First-principles data

optB88-vdW gives SrAgF4 in I4/mcm a near-Fermi-level density of states (DOS, window half-width ≈ 0.4 eV) of 0.450 states/eV per atom. PBEsol+SOC gives GeMoO6SiSn in R3 a near-Fermi-level density of states (DOS, window half-width ≈ 0.4 eV) of 0.322 states/eV per atom, a highest spin moment of any atom of 1.592 Bohr magnetons and a largest absolute orbital contribution to an atom's magnetic moment of 0.084 Bohr magnetons.